Simulation summary

NbN (space group Fm-3m) (in uniaxial strain normal to (100), lateral lattice held) was studied in RPBE (remark: in r2SCAN the structure is unstable, or nearly so, even before it's strained), where its true stress at 1.2% tensile strain equals 6.89 GPa, its true stress at 3% tensile strain equals 14.9 GPa, its true stress at 6% tensile strain equals 23.7 GPa, its true stress at 9% tensile strain equals 28.0 GPa, its true stress at 12% tensile strain equals 29.9 GPa and its true stress at 13.5% tensile strain equals 30.1 GPa.
Within RPBE, Al (space group Fm-3m) (constant hydrostatic P = 8 GPa, tension ∥ [111], other σij relaxed, σ and ε referenced to the state under P alone) (remark: past the first instability in r2SCAN) is found to have a true stress at 17.5% tensile strain of 14.8 GPa.